Crystal & Space group & Case & Functional & Remark & Result \\
\hline
alpha-aluminium oxide & - & C$_{\mathrm{Al}}$-V$_{\mathrm{O}}$ & r2SCAN meta-GGA & C_Al–v_O(-1) can rearrange into a lower defect; C_Al–v_O(-2) can rearrange into a lower defect; C_Al–v_O can rearrange into a lower defect & (1−/2−) double acceptor level above the valence band 5.84 eV \\
SnNi$_{2}$Tb$_{2}$ & P4/mbm, No. 127 & (110) face, terminated by a half-occupied layer of Sn, with Tb beneath & r2SCAN meta-GGA & - & WF 3.90 eV \\
BeHg$_{3}$Te$_{4}$ & I-42m, No. 121 & V$_{\mathrm{Te}}$ defect, at the defect's most favorable μ limit & r2SCAN+rVV10 with HSE06 band edges & further charges may be stable & formation energy ΔE$_{f}$ with the Fermi level at the center of the bandgap 1.18 eV \\
SrBi2O4 & C2/m & Sn on Bi's site, site 4i at 0.42 0 0.73 & r2SCAN+rVV10 with HSE06 band edges & - & (1+/1−) transition level above the valence band 2.08 eV; (1+/1−) transition level below the conduction band 1.65 eV \\
lithium metagermanate (Li$_{2}$GeO$_{3}$) & Cmc2$_{1}$, No. 36 & self-trapped electron polaron & r2SCAN meta-GGA & - & energy gain of the trapped state over the delocalized state 0.07 eV; energy level below the conduction band minimum 2.49 eV; energy cost of the lattice distortion 2.42 eV \\
cubic calcium difluoride & - & vanadium dopant on a Ca site & HSE06 hybrid DFT & - & (0/1−) acceptor level above the valence band 8.99 eV; (0/1−) acceptor level below the conduction band 0.46 eV \\
SnBi$_{4}$Te$_{7}$ & P-3m1, No. 164 & - & r2SCAN+rVV10 & - & volume 34.4 Å³ per atom \\
MoHf$_{2}$O$_{6}$ & P-1, No. 2 & (010) face, Hf-terminated, with O beneath & r2SCAN+U & - & Δz of surface Hf (positive away from the slab center) -0.56 angstrom \\